DFT results

Crystal & Case & Theory & Magnetic moment [μB per atom] \\
\hline
1T-S$_{2}$V & +2.4% strain along the [11-20] axis, no transverse cell relaxation & rVV10 & 0.23 \\